trigonal tantalum niobium vanadium carbide (Ta2Nb3VC3) (P3m1) | DFT (LDA) | electronic density of states near the Fermi level (within about 0.2 eV) 0.412 states/eV per atom
rhombohedral magnesium cadmium mercury telluride (Mg2Cd2HgTe5) (R3m), at 1.5 GPa | DFT-HSE06 | theoretical VBM–CBM gap 1.39 eV
Li3H3I2ClBr3 (Cm) | PET-OMat-S+D3(BJ) (machine-learned potential) | mean atomic volume 24.0 Å3/atom
cubic TaNb2Ru intermetallic (F-43m), on the lattice of TaV2Ru | DFT-PBEsol | electronic density of states near the Fermi level (within about 0.2 eV) 0.494 states/eV per atom | Fermi velocity averaged over the Fermi surface 5.833 10⁵ m/s | direction-averaged Drude plasma frequency 6.537 eV | mean ρ_0 × λ over crystal directions 8.664 10⁻¹⁶ Ω m²
BaAu2Ga (R-3m) | AM05 | mean atomic volume 25.4 Å3/atom
cubic Hf2RuPd intermetallic (Fm-3m) | r2SCAN+SOC | mean atomic volume 17.4 Å3/atom
tetragonal SiCl4 (I-42m), on the lattice of SiBr4 | DD-RSH-CAM | theoretical VBM–CBM gap 10.42 eV
cubic cobalt platinum nitride (Co3PtN) (Pm-3m) | DFT-HSE06 | frequency of the lowest Γ-point optical mode (negative values denote imaginary frequencies) 144.8 cm⁻¹
trigonal WNbSiC3 (P3m1) | DFT-HSE06 | elastic constant C33 448.9 GPa | elastic constant C44 54.81 GPa | Poisson's ratio (Voigt–Reuss–Hill average) 0.323 | longitudinal wave speed c_L in a polycrystal 6.853 km/s | speed of sound (shear waves, polycrystal) 3.505 km/s | Debye temperature from elastic constants 507.0 K
tetragonal Hf8Fe3Ni intermetallic (P422) | DFT-HSE06 | mean atomic volume 18.2 Å3/atom
SrAl4O7 (C2/c), +2% biaxial strain in the (001) plane, other dimensions held | DFT-PBEsol | theoretical minimum direct band gap 3.522 eV; vs observed: SrAl4O7 (C2/c): optical gap = 5.11 eV (powder, doped with 15% Dy3+, combustion synthesis, UV absorption)
kesterite SnAg2CdS4 | PET-OMat-S (machine-learned potential) | bulk modulus B 50 GPa
orthorhombic WTa2CB2 (Amm2) | DFT-PBEsol | formation energy per atom 0.03 eV atom⁻¹
trigonal MgYAu2Ga2 intermetallic (P-3m1) | DFT-PBEsol | theoretical VBM–CBM gap 0.00 eV
orthorhombic HfIrCu intermetallic (Cmcm), -1.5% biaxial strain in the (010) plane | DFT-HSE06 | electronic density of states near the Fermi level (within about 0.2 eV) 0.437 states/eV per atom | ΔE vs. the undeformed cell 6.217 meV/atom | average of the two in-plane principal stresses (tension taken as positive) -4.256 GPa
wolframite TaInO4 (P2/c), +1% biaxial strain in the (001) plane | PET-OMat-S (machine-learned potential) | ΔE vs. the undeformed cell 2.021 meV/atom | average of the two in-plane principal stresses (tension taken as positive) 2.560 GPa
tetragonal RuAl3 intermetallic (P42/mnm) | optB88-vdW (remark: doubtful: it includes the strain energy of another functional's geometry) | formation energy per atom -0.54 eV atom⁻¹
Cu2Hg2Sc2TeS5 (P1) | r2SCAN+D3(BJ)+SOC | mean atomic volume 23.3 Å3/atom
orthorhombic NiPdCu8In2 intermetallic (Immm) | DFT-PBEsol (remark: doubtful: the cell and its end members may not have kept one structure) | PdCu4In–NiCu4In mixing energy (P6/mmm endmembers as reference) 1.508 meV/atom
orthorhombic Ag3Zn2Al intermetallic (Cmmm) | DFT-r2SCAN | formation energy per atom -0.03 eV atom⁻¹
orthorhombic ordered W0.5Mo0.5Rh (Pmmm) | rev-vdW-DF2 | mean atomic volume 14.6 Å3/atom
monoclinic palladium platinum silver sulfide (PdPt3Ag2S6) (C2/m) | DFT-r2SCAN | mean atomic volume 18.7 Å3/atom
orthorhombic CaRbCsClI3 (Imm2) | DFT-r2SCAN | calculated density 3.539 g cm⁻³ | average nearest-neighbor distance 3.178 Å | unit-cell parameter a 5.355 Å | lattice parameter b 6.115 Å | lattice parameter c 19.34 Å | average nearest-neighbor distance around Cs (CN = 9) 4.007 Å
rhombohedral B4PAsSb2 (R3m) | r2SCAN0 | theoretical minimum direct band gap 2.822 eV
CoBiSe (Pmn21) | WC (remark: doubtful: it includes the strain energy of another functional's geometry) | formation energy per atom -0.24 eV atom⁻¹
CdI2-type NiO2 | DFT (LDA) (remark: doubtful: it relaxed to a cell whose proportions differ from the given one's by over 8%) | frequency of the lowest Γ-point optical mode (negative values denote imaginary frequencies) 512.9 cm⁻¹
orthorhombic magnesium gallium silicide (Mg2GaSi) (Amm2) | HISS | electronic density of states near the Fermi level (within about 0.2 eV) 0.142 states/eV per atom
tetragonal ScIn2Al intermetallic (P4/mmm), on the lattice of YIn2Al | DFT-HSE06 | frequency of the lowest Γ-point optical mode (negative values denote imaginary frequencies) 72.86 cm⁻¹
tetragonal copper tin gallium phosphide (Cu2SnGaP4) (I-4), on the lattice of Cu2SnSiP4 | PBEsol+DMFT | theoretical VBM–CBM gap 0.00 eV
trigonal barium vanadium zinc fluoride (BaVZnF6) (P312) | DFT-HSE06 | theoretical VBM–CBM gap 2.76 eV
tetragonal Ga4InP3As2 (I-4m2) | mBEEF | mean atomic volume 22.4 Å3/atom
tetragonal rubidium sodium calcium phosphide (RbNaCa2P2) (P4mm) | MS1 (remark: doubtful) | conduction-band effective mass 0.62 m_e